monoclinic ordered CaHf₀.₅Ti₀.₅O₃ [P2₁/c, no. 14] | r²SCAN+U | formation energy from the elements: -3.59 eV per atom
monoclinic La₂HfRuO₆ [P2₁/c, no. 14] | r2SCAN | incompressibility: 180 GPa
monoclinic Mo₂Tc₂C₃ [C2/m, no. 12] | r2SCAN | magnetic moment: 0.00 Bohr magnetons per atom
cubic CsAg₄I₅ [P2₁3, no. 198] | HSE06 | computed E_g: 2.95 eV
Ba2GeSi3 [Pnma] | r2SCAN | magnetic moment: 0.00 Bohr magnetons per atom
tetragonal Mg₈Cd₈Zn₁₅SiTe₃₂ [P-4, no. 81] | HSEsol | computed E_g: 1.15 eV
Zn3RuW4O16 [P2/c] | r²SCAN+U | formation energy from the elements: -1.98 eV per atom
tetragonal Y₇Mg₁₃ [P4/nmm, no. 129] | r2SCAN | magnetic moment: 0.00 Bohr magnetons per atom
monoclinic TaS₂I₂ [C2/m, no. 12] | r2SCAN | computed E_g: 1.66 eV
orthorhombic WAlB [Cmcm, no. 63], (150)-oriented surface | r2SCAN | surface energy γ: 2.20 J/m^2
orthorhombic K₂AgNbS₄ [Fddd, no. 70] | r²SCAN+rVV10 | formation energy from the elements: -1.13 eV per atom
rhombohedral LiZrTiTaC₂S₂ [R-3m, no. 166] | r2SCAN | mass density: 6.34 g/cc | E_compound − E_competing phases: 48 meV atom⁻¹ | E_coh: 6.41 eV per atom | D(E_F): 0.19 per eV per atom
Ti5N4 [I4/m], (001) surface | r2SCAN | WF: 2.92 eV
monoclinic TlNi₁₅CrSi₇O₃₂ [Cm, no. 8] | r²SCAN+U (remark: the magnetic order is undecided) | highest magnetic moment on any atom: 2.35 μB | saturation magnetic polarisation J_s: 0.02 T | energy gain of the FM state over the most stable alternative spin configuration: -2 meV per magnetic atom
orthorhombic SrSnAs₂ [Fdd2, no. 43] | r²SCANh | formation energy from the elements: -0.72 eV per atom
rhombohedral ordered In₁.₅Ga₀.₅O₃ [R-3, no. 148] | HSEsol | formation energy from the elements: -1.78 eV per atom
HgV2O6 [P-1] | HSE06 | computed E_g: 3.75 eV
monoclinic Pb₂TiOF₆ [C2/m, no. 12] | r2SCAN | formation energy from the elements: -2.94 eV per atom
tetragonal W₂B [I4/mcm, no. 140], (001)-oriented surface | r2SCAN | surface energy γ: 3.18 J/m^2
NiCr2O4 [Imma] | r²SCAN+U | oxygen evolution overpotential η: 0.85 V | ΔG_O* − ΔG_OH*: 0.86 eV | OH* binding free energy ΔG_OH: 0.57 eV | distance of the descriptor ΔG(*O) − ΔG(*OH) from 1.6 eV: 0.74 eV
tetragonal AcRu₂Ge₂ [P4/nmm, no. 129], (103)-oriented surface | r2SCAN | WF: 3.78 eV
tetragonal NiIr₄Ga₃ [I4/mmm, no. 139] | r2SCAN (remark: the magnetic order is undecided) | highest magnetic moment on any atom: 1.09 μB | saturation magnetic polarisation J_s: 0.18 T | absolute spin polarisation at the Fermi level: 25 %
rhombohedral Lu₇Zr₈N₁₆ [R-3m, no. 166], (0001)-oriented surface | PBEsol | surface energy γ: 0.48 J/m^2
epsilon-Zn(OH)₂, In_Zn defect | the study of a defect in HSE06 (on r²SCAN's structures) | donor level below the CBM (HSE06): 0.68 eV | E_A − E_VBM of the defect (HSE06): 4.23 eV | ionisation energy of the defect's deepest level with respect to the nearer band edge (HSE06): 0.68 eV
rhombohedral BaB₂O₄ [R-3, no. 148], (10-17)-oriented surface | r²SCAN+rVV10 | surface energy γ: 0.56 J/m^2
monoclinic Cu₂₇Pb₂Sn₂₄Sb₄ [C2/m, no. 12] | r2SCAN | formation energy from the elements: 0.04 eV per atom
Al4RhF15 [R32] | HSE06 | computed E_g: 3.86 eV
trigonal Ni₉Si₂As [P-3m1, no. 164] | r2SCAN | magnetic moment: 0.00 Bohr magnetons per atom
ZnGaPS [Pca21], Cu on Zn's site | the study of a defect (r²SCAN, against HSE06's band edges, with one trapped carrier's self-interaction removed) | defect formation energy at mid-gap under the most favorable growth conditions: -0.10 eV
orthorhombic CsSc₃O₅ [Pmmm, no. 47] | r2SCAN | ⟨γ⟩_Wulff: 0.41 J/m^2 | area fraction of the dominant facet family in the Wulff shape: 68 % | flatness of the equilibrium crystal shape: 4.13 | equilibrium crystal shape (ECS) elongation: 1.55 | sphericity Ψ of the equilibrium particle shape: 0.61 | formation energy E_f of 5 nm NPs: -3.327 eV per atom
Co19Ir5 [P-6m2] | r2SCAN | magnetic moment: 1.63 Bohr magnetons per atom
HfTi2N3 [Cmcm], (010) surface | r2SCAN | surface energy γ: 1.31 J/m^2